First-principles data

Q: What does r2SCAN meta-GGA give for PtRh3Mn4 (I4/mmm)?
A: The formation enthalpy is -0.50 eV/atom.

Task: estimate the r2SCAN meta-GGA result for NbMg2N3 (C2/c).
Answer: ρ_calc 4.14 g/cm3, energy relative to the most stable decomposition products -165 meV per atom and cohesive energy per atom 5.28 eV/atom

Task: estimate the r²SCAN+rVV10 result for CoGaSn2Sb3 (P-1).
Answer: magnetization M 0.00 μB/atom

Task: estimate the r²SCAN+rVV10 result for PtInGaSe5 (C2/c) (no spin).
Answer: ρ_calc 6.93 g/cm3 and cohesive energy per atom 3.71 eV/atom

Q: What does r2SCAN meta-GGA give for Cr2Ge (I4/mmm)?
A: The magnetization M is 0.00 μB/atom.

Task: estimate the r2SCAN meta-GGA result for RuAl2Si (P42/mnm).
Answer: formation enthalpy -0.36 eV/atom

Q: What does r²SCAN+rVV10 give for ScZn2LiS4 (Pmn21)?
A: The formation enthalpy is -1.37 eV/atom.

Task: estimate the r2SCAN meta-GGA result for InY4N5 (P3m1).
Answer: ρ_calc 6.06 g/cm3, energy relative to the most stable decomposition products 32 meV per atom, cohesive energy per atom 5.84 eV/atom and density of states at the Fermi level 0.08 per eV per atom

Q: What does r2SCAN meta-GGA give for Al5Mn5Co4LiP5N20 (I-4)?
A: The bulk modulus K is 186 GPa.

Task: estimate the r²SCAN+DMFT at 600 K with a fixed double counting result for Ti7TaFe8 (Pm-3m) (double counting: fixed, bands: r2scan, kelvin: 600).
Answer: relative DMFT spectral weight of the magnetic ions at the poorer gap edge (taken as 0 for no gap or a gap set by a wide band) 0.00 %

Task: estimate the G0W0@r²SCAN result for spinel cobalt rhodium oxide (start: r²SCAN).
Answer: r2SCAN+G0W0 band gap 1.87 eV, minimum spin-conserving direct band gap (r2SCAN+G0W0) 1.90 eV, CBM exchange splitting ΔEex (G₀W₀/r²SCAN) 0.00 eV and VBM spin splitting from G0W0 with an r2SCAN starting point 0.00 eV

Task: estimate the r²SCAN+rVV10 result for SrSb2 (P21/m).
Answer: calculated energy gap 0.00 eV

Task: estimate the r²SCAN+U result for Ni4BaO8 (P-3m1).
Answer: maximum local magnetic moment 1.63 μ_B, spontaneous magnetization 0.00 T and energy gain of the FM state over the most stable alternative spin configuration -4 meV per magnetic atom

Task: estimate the r2SCAN meta-GGA result for GaCoCr2 (P2/m).
Answer: maximum local magnetic moment 3.10 μ_B, spontaneous magnetization 0.00 T and abs(P(EF)) 0.00 %
Experimentally, GaCoCr2 (phase not stated) has a saturation magnetisation of 0.0528 T (possibly incomplete atomic order).

Task: estimate the r²SCAN+U result for V5Mg12CaO18 (Cm).
Answer: bulk modulus K 167 GPa

Task: estimate the SCAN result for antiperovskite AlLa3N (Pm-3m).
Answer: volume 26.3 Å³ per atom